NaTa3O8 (Ibam, #72), Na-on-Ta antisite defect, 8j site at (0.24, 0.26, 0) by r²SCAN with HSE06 band edges → (+4/+3) thermodynamic transition level above the valence band edge 0.61 eV, (+4/+3) thermodynamic transition level below the conduction band edge 3.62 eV